Calculated properties

formula & case & method & remark & shortest H(adsorbate)-Co(surface) bond length [Å] \\
\hline
H$_2$ adsorbed on the clean Co(0001) surface & 1.19 intact molecules per nm² & rev-vdW-DF2 & partly dissociated, with a bond stretched by over 18%; at best metastable, as a reacted form is lower in r2SCAN+rVV10 & 1.60 \\